First-principles data

Formula & Case & Theory & Remark & Segregation energy from the film's middle (negative if favorable) [eV per Sm] \\
\hline
m-ZrO$_{2}$ (001) slab in vacuum (P21/c, 6 cation layers) & 2×1 in-plane supercell, bare slab, 2 Sm replacing Zr plus 1 O vacancy in a 54 Å² cell, dopants in the topmost cation layer & one-shot HSE06 on r2SCAN+rVV10 orbitals and geometries & the same calculation in r2SCAN+rVV10 missed its lab check; the doped film is only metastable with the dopants in the middle; includes a rearrangement of a face with the dopants in the middle & -0.545 \\